* bond scission of adsorbed CH₃CHCHCH₂ that gives CH₂CHCHCH₂* and H* on rhodium (211): harmonic transition-state theory on rev-vdW-DF2 (remark: this method missed its lab check on barriers) log10 k_fwd (s⁻¹) at 200 °C 11.1, log10 k_fwd (s⁻¹) at 300 °C 11.3, log10 k_fwd (s⁻¹) at 400 °C 11.5, log10 of the site-normalized backward rate constant in s⁻¹ at unit coverages, 300 °C 7.4
* the reaction Ru(CH2CHCHCH2)(PhEt)* → Ru(cyclo[C(CH2CH2)CHCHCHCHCH])(CH2CHCHCH2)* + H* on Ru(10-15), PhEt: ethylbenzene: harmonic transition-state theory on rev-vdW-DF2 (remark: this method missed its lab check on barriers; DFT didn't follow the whole path; further bonds break past the saddle) log10 k_fwd (s⁻¹) at 200 °C 5.9, log10 k_fwd (s⁻¹) at 300 °C 6.9, log10 k_fwd (s⁻¹) at 400 °C 7.6, log10 of the reaction probability per gas-surface collision at 300 °C 0.0
* bond scission of adsorbed BHF that gives BH* and F* on iridium (111): harmonic transition-state theory on RPBE//rev-vdW-DF2 (remark: only an estimate, as no saddle converged) log10 k_fwd (s⁻¹) at 200 °C 1.5, log10 k_fwd (s⁻¹) at 300 °C 3.3, log10 k_fwd (s⁻¹) at 400 °C 4.6, log10 of the site-normalized backward rate constant in s⁻¹ at unit coverages, 300 °C 8.7
* splitting of Al(C₂H₅)F* into AlF* + C₂H₅* on the mixed aluminum/iridium-terminated IrAl(110) surface: harmonic transition-state theory on r²SCAN+rVV10//rev-vdW-DF2 (remark: the same calculation in rev-vdW-DF2 missed its lab check on barriers) log10 k_fwd (s⁻¹) at 200 °C 5.3, log10 k_fwd (s⁻¹) at 300 °C 6.6, log10 k_fwd (s⁻¹) at 400 °C 7.5, log10 of the site-normalized backward rate constant in s⁻¹ at unit coverages, 300 °C 5.7
* the reaction Cu(Me-amd)* + H* → Cu* + HMe-amd* on Al-terminated θ-CuAl2(001), HMe-amd: N,N'-dimethylacetamidine, Me-amd: N,N'-dimethylacetamidinate: harmonic transition-state theory on r²SCAN+rVV10//rev-vdW-DF2 (remark: the same calculation in rev-vdW-DF2 missed its lab check on barriers; the surface itself rearranges; only an estimate, as no saddle converged) log₁₀(k1/s⁻¹), forward step, per site with θ = 1 for each adsorbed reactant, T = 200 °C 1.9, log₁₀(k1/s⁻¹), forward step, per site with θ = 1 for each adsorbed reactant, T = 300 °C 3.6, log₁₀(k1/s⁻¹), forward step, per site with θ = 1 for each adsorbed reactant, T = 400 °C 4.9, log10 of the site-normalized backward rate constant in s⁻¹ at unit coverages, 300 °C 3.3
* *CH₃CH₂CH₂CH₂ → *CH₃CH₂CH₂CH + *H on the N/Ti-terminated TiN(100) facet: harmonic transition-state theory on optB88-vdW//rev-vdW-DF2 (remark: the same calculation in rev-vdW-DF2 missed its lab check on barriers) log10 k_fwd (s⁻¹) at 200 °C -8.4, log10 k_fwd (s⁻¹) at 300 °C -4.7, log10 k_fwd (s⁻¹) at 400 °C -2.1, log10 of the site-normalized backward rate constant in s⁻¹ at unit coverages, 300 °C 7.1
* the reaction Co(CH3C(O)CHC(CH2)O)(acac)* → Co(acac)* + CH3C(O)CHC(CH2)O* on Al/Co-terminated CoAl(110), acac: acetylacetonate: harmonic transition-state theory on r²SCAN+rVV10//rev-vdW-DF2 (remark: the same calculation in rev-vdW-DF2 missed its lab check on barriers; the program warned about an electronic state; the energy of spin polarization is rev-vdW-DF2's; may be too high, as its change with spin is borrowed; the barrier may be far too high, as the path may not begin at the reactant's lowest pose; DFT didn't follow the whole path; the slab's lower magnetic state isn't used) log10 k_fwd (s⁻¹) at 200 °C 1.8, log10 k_fwd (s⁻¹) at 300 °C 3.9, log10 k_fwd (s⁻¹) at 400 °C 5.3
* reaction Mo((CH3)3CN)2(N(CH3)2)2* → Mo((CH3)3CN)2(CH3NCH2)(N(CH3)2)* + H* on Mo(110) precovered with 3.4 C2H5 per nm², surface cell area 1.75 nm²: harmonic transition-state theory on rev-vdW-DF2 (remark: this method missed its lab check on clean surfaces' barriers; the layer rearranges into a higher form than its reference, and a lower one may exist; may be too fast, as any rise to the separated fragments isn't counted) log10 k_fwd (s⁻¹) at 200 °C 9.6, log10 k_fwd (s⁻¹) at 300 °C 10.2, log10 k_fwd (s⁻¹) at 400 °C 10.7, decadic logarithm of the reactive sticking coefficient at 300 °C in the absence of blocking by the layer 0.0
* the reaction chain-C6* → 2 CCC* on Al/Sc-terminated Al3Sc(111), chain-C6: a chain of bare carbon atoms: harmonic transition-state theory on RPBE//rev-vdW-DF2 log10 k_fwd (s⁻¹) at 200 °C -2.9, log10 k_fwd (s⁻¹) at 300 °C -0.1, log10 k_fwd (s⁻¹) at 400 °C 1.8, log10 of the site-normalized backward rate constant in s⁻¹ at unit coverages, 300 °C -0.3
* *MoOI → *MoO + *I on t-MoSi₂(112) (tetragonal phase, Si-terminated): harmonic transition-state theory on optB88-vdW//rev-vdW-DF2 (remark: the same calculation in rev-vdW-DF2 missed its lab check on barriers) log10 k_fwd (s⁻¹) at 200 °C 7.2, log10 k_fwd (s⁻¹) at 300 °C 8.1, log10 k_fwd (s⁻¹) at 400 °C 8.7, log10 of the site-normalized backward rate constant in s⁻¹ at unit coverages, 300 °C 10.6
* scission of SiH₃CH₃* into SiH₂CH₃* and H* on the (011) face of PtSi terminated by Si (axes b < a < c): harmonic transition-state theory on rev-vdW-DF2 (remark: this method missed its lab check on barriers) log10 k_fwd (s⁻¹) at 200 °C 8.5, log10 k_fwd (s⁻¹) at 300 °C 9.1, log10 k_fwd (s⁻¹) at 400 °C 9.5, log10 of the site-normalized backward rate constant in s⁻¹ at unit coverages, 300 °C -1.5, log10 of the reaction probability per gas-surface collision at 300 °C -3.2
* SiFN(CH₃)₂(ads) → N(CH₃)₂(ads) + SiF(ads) on Si-terminated t-WSi₂(112): harmonic transition-state theory on r²SCAN+rVV10//rev-vdW-DF2 (remark: the same calculation in rev-vdW-DF2 missed its lab check on barriers; the surface itself rearranges) log10 k_fwd (s⁻¹) at 200 °C 12.1, log10 k_fwd (s⁻¹) at 300 °C 12.3, log10 k_fwd (s⁻¹) at 400 °C 12.5, log10 of the site-normalized backward rate constant in s⁻¹ at unit coverages, 300 °C 10.6
* reaction Al(Me-amd)(C2H5)* → Al(Me-amd)* + C2H5* on Al-terminated RuAl(100), Me-amd: N,N'-dimethylacetamidinate: harmonic transition-state theory on optB88-vdW//rev-vdW-DF2 (remark: the same calculation in rev-vdW-DF2 missed its lab check on barriers) log10 k_fwd (s⁻¹) at 200 °C 0.1, log10 k_fwd (s⁻¹) at 300 °C 2.4, log10 k_fwd (s⁻¹) at 400 °C 4.1, log10 of the site-normalized backward rate constant in s⁻¹ at unit coverages, 300 °C 4.5
* the reaction Ta(N(CH3)2)2(NH2)* → Ta(N(CH3)2)2(NH)* + H* on N-terminated ε-TaN(10-11): harmonic transition-state theory on RPBE//rev-vdW-DF2 log10 k_fwd (s⁻¹) at 200 °C 3.5, log10 k_fwd (s⁻¹) at 300 °C 5.1, log10 k_fwd (s⁻¹) at 400 °C 6.3, log10 of the site-normalized backward rate constant in s⁻¹ at unit coverages, 300 °C -8.6
* splitting of CHCHO* into co-products HCO* and CH* on the (0001) face of cobalt: harmonic transition-state theory on r²SCAN+rVV10//rev-vdW-DF2 (remark: the same calculation in rev-vdW-DF2 missed its lab check on barriers) log10 k_fwd (s⁻¹) at 200 °C 2.2, log10 k_fwd (s⁻¹) at 300 °C 4.1, log10 k_fwd (s⁻¹) at 400 °C 5.4, log10 of the site-normalized backward rate constant in s⁻¹ at unit coverages, 300 °C 10.8
* reaction chd* → cyclo[CH2CHCHCHCHCH]* + H* on Al-terminated γ-TiAl(110), chd: 1,3-cyclohexadiene: harmonic transition-state theory on r²SCAN+rVV10//rev-vdW-DF2 (remark: the same calculation in rev-vdW-DF2 missed its lab check on barriers; the slab's lower magnetic state isn't used) log10 k_fwd (s⁻¹) at 200 °C 5.3, log10 k_fwd (s⁻¹) at 300 °C 6.5, log10 k_fwd (s⁻¹) at 400 °C 7.3, log10 of the site-normalized backward rate constant in s⁻¹ at unit coverages, 300 °C 3.6, log10 of the reaction probability per gas-surface collision at 300 °C -4.0
* TiF₄* + H* -> TiF₃* + HF* step on the Al-terminated Al₃Ti(110) slab: harmonic transition-state theory on optB88-vdW//rev-vdW-DF2 (remark: the same calculation in rev-vdW-DF2 missed its lab check on barriers; the saddle is only one stage's, and another may be higher; DFT didn't follow the whole path) log₁₀(k1/s⁻¹), forward step, per site with θ = 1 for each adsorbed reactant, T = 200 °C -11.4, log₁₀(k1/s⁻¹), forward step, per site with θ = 1 for each adsorbed reactant, T = 300 °C -6.7, log₁₀(k1/s⁻¹), forward step, per site with θ = 1 for each adsorbed reactant, T = 400 °C -3.5, log10 of the site-normalized backward rate constant in s⁻¹ at unit coverages, 300 °C 11.2
* dissociation of SiI₂OCH(CH₂N(CH₃)₂)(CH₃)* into dmap* and SiI₂* on Ni/Si-terminated NiSi(111), dmap: 1-dimethylamino-2-propoxide: harmonic transition-state theory on optB88-vdW//rev-vdW-DF2 (remark: the same calculation in rev-vdW-DF2 missed its lab check on barriers) log10 k_fwd (s⁻¹) at 200 °C 6.6, log10 k_fwd (s⁻¹) at 300 °C 7.6, log10 k_fwd (s⁻¹) at 400 °C 8.4
* the reaction CH3CN* + O* → CH2CN* + OH* on Ni(111): harmonic transition-state theory on optB88-vdW//rev-vdW-DF2 (remark: the same calculation in rev-vdW-DF2 missed its lab check on barriers) log₁₀(k1/s⁻¹), forward step, per site with θ = 1 for each adsorbed reactant, T = 200 °C 0.3, log₁₀(k1/s⁻¹), forward step, per site with θ = 1 for each adsorbed reactant, T = 300 °C 2.4, log₁₀(k1/s⁻¹), forward step, per site with θ = 1 for each adsorbed reactant, T = 400 °C 4.0, log10 of the site-normalized backward rate constant in s⁻¹ at unit coverages, 300 °C 6.9
* Ta(CH₃)₃Cl(a) → Ta(CH₃)₂Cl(a) + CH₃(a) at the Al-terminated Al₃Ta(110) surface: harmonic transition-state theory on optB88-vdW//rev-vdW-DF2 (remark: the same calculation in rev-vdW-DF2 missed its lab check on barriers) log10 k_fwd (s⁻¹) at 200 °C 7.9, log10 k_fwd (s⁻¹) at 300 °C 8.9, log10 k_fwd (s⁻¹) at 400 °C 9.7, log10 of the site-normalized backward rate constant in s⁻¹ at unit coverages, 300 °C 8.5
* bond scission of adsorbed OC(O)C(O)O that gives OC(O)CO* and O* on copper (111): harmonic transition-state theory on optB88-vdW//rev-vdW-DF2 (remark: the same calculation in rev-vdW-DF2 missed its lab check on barriers) log10 k_fwd (s⁻¹) at 200 °C 0.1, log10 k_fwd (s⁻¹) at 300 °C 2.3, log10 k_fwd (s⁻¹) at 400 °C 3.9, log10 of the site-normalized backward rate constant in s⁻¹ at unit coverages, 300 °C 9.8
* *CH₂ → *CH + *H on the Al/Rh-terminated RhAl(110) facet: harmonic transition-state theory on rev-vdW-DF2 (remark: this method missed its lab check on barriers) log10 k_fwd (s⁻¹) at 200 °C 7.3, log10 k_fwd (s⁻¹) at 300 °C 8.3, log10 k_fwd (s⁻¹) at 400 °C 9.0, log10 of the site-normalized backward rate constant in s⁻¹ at unit coverages, 300 °C 7.3
* reaction SiC* → C* + Si* on Si-terminated C54-TiSi2(111): harmonic transition-state theory on optB88-vdW//rev-vdW-DF2 (remark: the same calculation in rev-vdW-DF2 missed its lab check on barriers) log10 k_fwd (s⁻¹) at 200 °C 0.5, log10 k_fwd (s⁻¹) at 300 °C 2.6, log10 k_fwd (s⁻¹) at 400 °C 4.2
* *CHNH₂ → *CNH₂ + *H on the Hf/N-terminated HfN(100) facet: harmonic transition-state theory on optB88-vdW//rev-vdW-DF2 (remark: the same calculation in rev-vdW-DF2 missed its lab check on barriers; the program warned about an electronic state) log10 k_fwd (s⁻¹) at 200 °C 0.6, log10 k_fwd (s⁻¹) at 300 °C 2.7, log10 k_fwd (s⁻¹) at 400 °C 4.2, log10 of the site-normalized backward rate constant in s⁻¹ at unit coverages, 300 °C 5.2